Calculated properties

With r²SCAN+rVV10, we obtain for the reaction O-MoCl4* + AlMe3 → O-MoMeCl3* + AlMe2Cl (ligand swap with a co-reactant; following O-H* + MoCl5 → O-MoCl4* + HCl; the grafted Mo is bonded to one O of the surface) on α-cristobalite SiO2(101) with 4.9 single silanols per nm² (1.63 nm² cell) (remark: not checked against measurements; no saddle was found; the barrier from the intact adsorbed state is unknown) a forward barrier from the beginning of the reaction path of 0.00 eV and an energetic span of the reaction path, desorption included (largest rise from any state to a later one) of 0.26 eV.